Calculated properties

[r²SCAN+D3(BJ)] Ga4SeS3 (Cm, No. 8): cell parameter a = 15.76 angstrom, b = 3.631 angstrom, c-axis length = 6.283 angstrom, crystallographic density Dx = 4.231 g/cm^3, mean nearest-neighbour (NN) spacing = 2.346 angstrom, cell angle beta (conventional cell) = 97.57 degrees
[MACE-MPA-0 (machine-learned potential)] face-centered cubic lanthanum: Hill shear modulus = 16.61 GPa, E_VRH = 40.20 GPa, elastic tensor component C11 = 36.63 GPa, elastic tensor component C12 = 16.38 GPa, elastic tensor component C44 = 23.14 GPa, Poisson's ratio (Voigt–Reuss–Hill average) = 0.210 [experimental value: C11 34.5 GPa (fcc, single crystal, 298 K, metastable fcc phase), C12 20.4 GPa (fcc, single crystal, 298 K, metastable fcc phase), C44 18 GPa (fcc, single crystal, 298 K, metastable fcc phase), Poisson's ratio 0.28 (fcc, polycrystal, derived from measured elastic moduli); La (P63/mmc): Young's modulus 38.4 GPa (low reliability); La (dhcp, P63/mmc): shear modulus 14.9 GPa]